{"compound": "S", "space_group": "Pm-3m", "method": "GGA-PBEsol", "density of states N(E) averaged over approximately EF ± 0.2 eV [states/eV per atom]": 0.441, "average Fermi velocity [10⁵ m/s]": 15.13}
{"compound": "tetragonal TiNbRu2", "space_group": "P4/mmm, no. 123", "method": "PET-MAD-S 1.6 (machine-learned potential)", "lowest zone-center optical phonon frequency (negative if imaginary) [1/cm]": 123.6}
{"compound": "half-Heusler ScPtSb", "space_group": "F-43m", "method": "GGA-PBE", "Poisson's ratio (Voigt–Reuss–Hill average)": 0.294, "polycrystalline longitudinal sound velocity [km/s]": 4.478, "transverse wave speed cT in a polycrystalline solid [km/s]": 2.419, "θD from the mean sound velocity [K]": 287.9}
{"compound": "CsO", "space_group": "Immm", "system": "+1% biaxial strain in the (100) plane", "method": "HSE06@PBE", "computed bandgap energy [eV]": 3.4}
{"compound": "marcasite-type osmium diphosphide", "system": "+2% strain along the [100] axis, no transverse cell relaxation", "method": "r²SCAN", "remark": "doubtful", "mean clamped-ion dielectric constant": 16.34, "long-wavelength refractive index n∞ averaged over polarisation directions": 4.043}
{"compound": "BiI3", "space_group": "P-31m", "method": "PBE+D3(BJ)", "VRH shear modulus G [GPa]": 6.08, "E_Hill [GPa]": 15.37, "C11 [GPa]": 24.59, "C12 [GPa]": 7.68, "C13 [GPa]": 4.81}
{"compound": "cubic ordered RbTa0.5Nb0.5O3", "space_group": "Fm-3m, no. 225", "method": "GW (G₀W₀@PBE)", "computed lowest direct band-gap energy E_dir [eV]": 2.586}
{"compound": "CdAgZn2", "space_group": "Fm-3m", "system": "on the lattice of MgAgZn2", "method": "GGA-PBEsol", "density of states N(E) averaged over approximately EF ± 0.2 eV [states/eV per atom]": 0.172, "average Fermi velocity [10⁵ m/s]": 16.11}